Simulation summary

formula  symmetry  method  result
SmBi  Fm-3m  r2SCAN  ρ_ph(300 K) along the best-conducting direction (r2SCAN) 25.80 μΩ cm; resistivity anisotropy ρ_max/ρ_min (r2SCAN) 1.00; phonon-limited resistivity at 77 K from the Ziman formula (r2SCAN) 5.03 μΩ cm; temperature coefficient of the phonon-limited resistivity at 300 K in r2SCAN 0.347 % per K; Drude mean free time of electrons at 300 K from the r2SCAN functional 37.7 fs; ħω_p (r²SCAN) 2.24 eV
Ti4ZnB6  Cmmm  r2SCAN  ρ_ph(300 K) along the best-conducting direction (r2SCAN) 15.38 μΩ cm; resistivity anisotropy ρ_max/ρ_min (r2SCAN) 2.09; phonon-limited resistivity at 77 K from the Ziman formula (r2SCAN) 0.82 μΩ cm; temperature coefficient of the phonon-limited resistivity at 300 K in r2SCAN 0.519 % per K; Drude mean free time of electrons at 300 K from the r2SCAN functional 29.4 fs; ħω_p (r²SCAN) 2.98 eV
CrB-type YGe  Cmcm  r2SCAN  ρ_ph(300 K) along the best-conducting direction (r2SCAN) 13.93 μΩ cm; resistivity anisotropy ρ_max/ρ_min (r2SCAN) 6.70; phonon-limited resistivity at 77 K from the Ziman formula (r2SCAN) 4.37 μΩ cm; temperature coefficient of the phonon-limited resistivity at 300 K in r2SCAN 0.360 % per K; Drude mean free time of electrons at 300 K from the r2SCAN functional 11.6 fs; ħω_p (r²SCAN) 3.86 eV
Li2NdAgBi  P4/nmm  r2SCAN  ρ_ph(300 K) along the best-conducting direction (r2SCAN) 29.79 μΩ cm; resistivity anisotropy ρ_max/ρ_min (r2SCAN) 5.22; phonon-limited resistivity at 77 K from the Ziman formula (r2SCAN) 8.11 μΩ cm; temperature coefficient of the phonon-limited resistivity at 300 K in r2SCAN 0.355 % per K; τ_Drude(300 K) 10.9 fs; ħω_p (r²SCAN) 3.31 eV
fluorite-type Sn₂Pt  Fm-3m  r2SCAN  ρ_ph(300 K) along the best-conducting direction (r2SCAN) 11.71 μΩ cm; resistivity anisotropy ρ_max/ρ_min (r2SCAN) 1.00; phonon-limited resistivity at 77 K from the Ziman formula (r2SCAN) 2.45 μΩ cm; temperature coefficient of the phonon-limited resistivity at 300 K in r2SCAN 0.344 % per K; Drude mean free time of electrons at 300 K from the r2SCAN functional 12.0 fs; ħω_p (r²SCAN) 5.90 eV
GeAsTe₃  P2₁/m  r2SCAN  ρ_ph(300 K) along the best-conducting direction (r2SCAN) 68.80 μΩ cm; resistivity anisotropy ρ_max/ρ_min (r2SCAN) 6.42; phonon-limited resistivity at 77 K from the Ziman formula (r2SCAN) 31.90 μΩ cm; temperature coefficient of the phonon-limited resistivity at 300 K in r2SCAN 0.340 % per K; Drude mean free time of electrons at 300 K from the r2SCAN functional 4.9 fs; ħω_p (r²SCAN) 2.67 eV
Al₈Ni₆MgTb₂Si  Cmmm  r2SCAN  ρ_ph(300 K) along the best-conducting direction (r2SCAN) 7.29 μΩ cm; resistivity anisotropy ρ_max/ρ_min (r2SCAN) 2.90; phonon-limited resistivity at 77 K from the Ziman formula (r2SCAN) 1.53 μΩ cm; temperature coefficient of the phonon-limited resistivity at 300 K in r2SCAN 0.386 % per K; Drude mean free time of electrons at 300 K from the r2SCAN functional 22.5 fs; ħω_p (r²SCAN) 4.12 eV
ZrSc₈N₆  R-3  r2SCAN  ρ_ph(300 K) along the best-conducting direction (r2SCAN) 17.54 μΩ cm; electron–phonon resistivity ρ_e-ph at 300 K times mass density 100.9 μΩ cm g/cm³
ZrHfN₂  R-3m  r2SCAN  ρ_ph(300 K) along the best-conducting direction (r2SCAN) 17.71 μΩ cm; resistivity anisotropy ρ_max/ρ_min (r2SCAN) 1.22; phonon-limited resistivity at 77 K from the Ziman formula (r2SCAN) 2.25 μΩ cm; temperature coefficient of the phonon-limited resistivity at 300 K in r2SCAN 0.409 % per K; Drude mean free time of electrons at 300 K from the r2SCAN functional 4.2 fs; ħω_p (r²SCAN) 7.88 eV
AlCoScSi  Cmc2₁  r2SCAN  ρ_ph(300 K) along the best-conducting direction (r2SCAN) 14.77 μΩ cm; resistivity anisotropy ρ_max/ρ_min (r2SCAN) 2.60; phonon-limited resistivity at 77 K from the Ziman formula (r2SCAN) 2.58 μΩ cm; temperature coefficient of the phonon-limited resistivity at 300 K in r2SCAN 0.390 % per K; Drude mean free time of electrons at 300 K from the r2SCAN functional 14.0 fs; ħω_p (r²SCAN) 3.76 eV
Ti₅HfN₆  C2/m  r2SCAN  ρ_ph(300 K) along the best-conducting direction (r2SCAN) 22.16 μΩ cm
MoH₂  Fm-3m  r2SCAN  ρ_ph(300 K) along the best-conducting direction (r2SCAN) 22.08 μΩ cm; resistivity anisotropy ρ_max/ρ_min (r2SCAN) 1.00; phonon-limited resistivity at 77 K from the Ziman formula (r2SCAN) 3.65 μΩ cm; temperature coefficient of the phonon-limited resistivity at 300 K in r2SCAN 0.367 % per K; Drude mean free time of electrons at 300 K from the r2SCAN functional 4.1 fs; ħω_p (r²SCAN) 7.36 eV
AgSr₂O₃  Immm  r2SCAN  ρ_ph(300 K) along the best-conducting direction (r2SCAN) 12.48 μΩ cm; resistivity anisotropy ρ_max/ρ_min (r2SCAN) 714.06; phonon-limited resistivity at 77 K from the Ziman formula (r2SCAN) 3.10 μΩ cm; temperature coefficient of the phonon-limited resistivity at 300 K in r2SCAN 0.421 % per K; Drude mean free time of electrons at 300 K from the r2SCAN functional 17.8 fs; ħω_p (r²SCAN) 2.72 eV
NbTiScB₆  P6₃/mmc  r2SCAN  ρ_ph(300 K) along the best-conducting direction (r2SCAN) 7.21 μΩ cm
Al₂CuNi  Fm-3m  r2SCAN  ρ_ph(300 K) along the best-conducting direction (r2SCAN) 5.33 μΩ cm; resistivity anisotropy ρ_max/ρ_min (r2SCAN) 1.00; phonon-limited resistivity at 77 K from the Ziman formula (r2SCAN) 0.77 μΩ cm; temperature coefficient of the phonon-limited resistivity at 300 K in r2SCAN 0.373 % per K; Drude mean free time of electrons at 300 K from the r2SCAN functional 17.4 fs; ħω_p (r²SCAN) 7.26 eV
Zn₂CuNi₂Y  Cmmm  r2SCAN  ρ_ph(300 K) along the best-conducting direction (r2SCAN) 6.75 μΩ cm; resistivity anisotropy ρ_max/ρ_min (r2SCAN) 2.11; phonon-limited resistivity at 77 K from the Ziman formula (r2SCAN) 1.63 μΩ cm; temperature coefficient of the phonon-limited resistivity at 300 K in r2SCAN 0.359 % per K; Drude mean free time of electrons at 300 K from the r2SCAN functional 15.9 fs; ħω_p (r²SCAN) 5.48 eV